Calculated properties

interstitial B at the Σ9 (114)[1-10] symmetric tilt grain boundary in bcc Mo, one B atom per 0.21 nm² of boundary, pulled along its normal at 0 K with the lateral lattice held, 36-site bicrystal 4.5 Å across at its narrowest with boundaries 14 Å apart, strain counted from the clean bicrystal's length by r²SCAN -> distance between the Mo-Mo neighbours that the load stretches most (at 0% strain) 3.16 Å, maximum void radius (center to nearest nucleus) at 0% strain 1.9 Å